Calculated properties

- Ge2Bi2Te5 (space group P1, #1), P1 configuration, 56% heteroatomic pairs: DFT (PBEsol) energy relative to the Cm ordering 0.140 meV atom⁻¹
- Y4N2STeSe (space group P-1, #2), P-1 configuration, 80% heteroatomic pairs: vdW-DF3-opt2 (remark: doubtful: it includes the strain energy of another functional's geometry) energy relative to the Cm ordering 1.494 meV atom⁻¹
- ordered In0.2Al0.8As0.2P0.2Sb0.6 (space group P1, #1), P1 configuration, 80% heteroatomic pairs: HSE06 hybrid DFT energy relative to the Cm ordering -0.615 meV atom⁻¹
- NbMoWPt2Si6 (space group P1), P1 order with 0% unlike pairs: PET-MAD-S 1.6 (machine-learned potential) energy relative to the Cm ordering -15.27 meV atom⁻¹
- Ga2Al2N2PAs (space group Pm, #6): TPSS (remark: doubtful: it includes the strain energy of another functional's geometry) energy relative to the Cm ordering 0.952 meV atom⁻¹
- AlGaBSb3 (space group Cc, #9), P1 configuration, 71% heteroatomic pairs: r2SCAN+D3(BJ)-ATM+SOC (remark: doubtful: it includes the strain energy of another functional's geometry) energy relative to the Cm ordering -18.12 meV atom⁻¹
- Co2PdPtNi5 intermetallic (space group P-1, #2), P-1 configuration, 0% heteroatomic pairs: PET-OMat-S (machine-learned potential) energy relative to the Cm ordering -0.272 meV atom⁻¹
- Ba2Sr2SnS5 (space group P1), P1 order with 50% unlike pairs: HSE06 hybrid DFT (remark: doubtful: it includes the strain energy of another functional's geometry) energy relative to the Cm ordering -13.91 meV atom⁻¹